With r2SCAN, against HSE06's band edges, we obtain for a Ca interstitial in Y₃IrO₆ (space group R-3, No. 148) a defect's donor level, below the conduction-band bottom of 2.72 eV, a defect's acceptor level, above the valence-band top of 1.13 eV and a defect's deepest level, from the nearer band edge of 1.82 eV. Calculations on NbBrCl₄ (space group P-1, No. 2) with r2SCAN+rVV10 yield a calculated band gap of 2.11 eV.